Computed values

Within DFT (r2SCAN), Ir4Ni (space group R-3m) ((0001)-plane biaxial strain: -2%) is found to have a lowest optical phonon at the zone centre (negative if imaginary) of 68.24 cm⁻¹.
Mg3BN3 (space group P4/mmm) (at 8 GPa) was studied in PET-MAD-S 1.6 (machine-learned potential), where its lowest optical phonon at the zone centre (negative if imaginary) equals 153.4 cm⁻¹, its mean lattice thermal conductivity at 300 K equals 26.95 W/(m K), its lattice thermal conductivity across the c axis at 300 K equals 32.12 W/(m K), its lattice thermal conductivity along the c axis at 300 K equals 16.60 W/(m K) and its mean lattice thermal conductivity at 300 K with a single isotope of each element equals 28.66 W/(m K).